| formula | symmetry | functional | remark | formation energy [eV per atom] |
|---|---|---|---|---|
| AlBP2 | Pmma | SCAN | doubtful: it includes the strain energy of another functional's geometry | 0.1 |